Within r2SCAN+rVV10+SOC, LaRu₂Si₂N [I4/mmm] is found to have a density of states within about 0.4 eV of the Fermi level of 0.325 states/eV per atom. Within HSE06, InAlO2 [Pna21] (remark: without LO-TO splitting) is found to have a highest zone-center phonon frequency of 925 cm-1. In₃AlN₃As [Pm] was studied in PET-MAD-S 1.6 (machine-learned potential) (remark: without LO-TO splitting), where its highest zone-center phonon frequency equals 655 cm-1. Mg4TeS2Se [Pmm2] was studied in PBEsol, where its transverse speed of sound in a polycrystal equals 2.272 km/s and its elastic Debye temperature equals 257.7 K. the Ru-Rh-Ti compound RuRh₄Ti₅ [P4/mmm] was studied in OFR2, where its volume equals 14.5 Å³/atom. Within TASK, Ag2ZnGeS2Te2 [Fmm2] (on the lattice of Ag2ZnSnS2Te2) (remark: doubtful: the gap is so narrow that the bands may be crossed or inverted) is found to have a calculated smallest direct gap of 0.272 eV. Sr₃BPO₃ [P6₃/mmc] was studied in HSE06, where its calculated band gap equals 2.95 eV. Within PBEsol+DMFT, TiVN (titanium vanadium nitride) [P3m1] is found to have a largest lasting moment of a d shell in the paramagnet of 0.180 μB, a largest instantaneous moment of a d shell of 1.858 μB and a mass enhancement of the quasiparticles of 1.314. K₂FBr [R3̄m] was studied in SevenNet-l3i5 (machine-learned potential), where its volume equals 27.8 Å³/atom. Ga₂GeTe [I4̄2d] was studied in r2SCAN+D3(BJ), where its calculated smallest direct gap equals 0.794 eV. KLi₆AsO₆ [R3̄m] was studied in HSE06+BSE, where its binding energy of the lowest direct exciton equals 1.047 eV and its refractive index at 589 nm with excitons equals 1.828. Within r2SCAN, TiVGe [P-62m] is found to have a calculated band gap of 0.00 eV. Ag5Sn [P-62m] was studied in optB86b-vdW, where its calculated band gap equals 0.00 eV. Cu₄ZrS₄ (copper zirconium sulfide) [I4̄2m] was studied in MACE-MPA-0 (machine-learned potential), where its elastic constant C44 equals 33.89 GPa, its Poisson's ratio (Hill average) equals 0.280, its longitudinal speed of sound in a polycrystal equals 4.993 km/s, its transverse speed of sound in a polycrystal equals 2.761 km/s and its elastic Debye temperature equals 345.2 K. Zr₂TeSe₃Cl₄ [Cm] was studied in HSE12, where its calculated band gap equals 1.80 eV. the Zr-V-Ag compound ZrVAg [P4/nmm] was studied in HSE06 (remark: doubtful: it includes the strain energy of another functional's geometry), where its formation energy equals 0.01 eV/atom. Ga5PAsSb3 [R3m] (+1.5% uniaxial strain along [11-20]) was studied in r2SCAN (remark: without LO-TO splitting), where its highest zone-center phonon frequency equals 344 cm-1. Within PBEsol, Hf₄CuN₂S [P6̄m2] is found to have a volume of 14.3 Å³/atom. Within HSE06, the Pt-Pd compound Pt₃Pd [I4/mmm] is found to have a density of states within about 0.2 eV of the Fermi level of 1.254 states/eV per atom and a mean Fermi velocity of 3.766 10⁵ m/s. the Ti-Ir-Rh-Pt compound TiIrRhPt [Pmmm] (+3% uniaxial strain along [100], other dimensions held) was studied in PBEsol, where its lowest optical phonon at the zone centre (negative if imaginary) equals 119.4 cm⁻¹. HgBiSbF8 [Cm] was studied in PBEsol (remark: doubtful: the cell and its end members may not have kept one structure), where its energy of mixing from HgBi2F8 and HgSb2F8 in the C2/m structure equals 6.742 meV/atom. RbLi₂BiBr₃Cl₃ [P1] was studied in r2SCAN, where its static dielectric constant equals 9.6. Within PBEsol, CsRbAuSb (cesium rubidium gold antimonide) [P2₁/m] is found to have a calculated band gap of 0.96 eV. Within MACE-MPA-0 (machine-learned potential), LiSb3O4Cl2 [Amm2] (+1% biaxial strain in the (100) plane) is found to have a lowest optical phonon at the zone centre (negative if imaginary) of 51.45 cm⁻¹.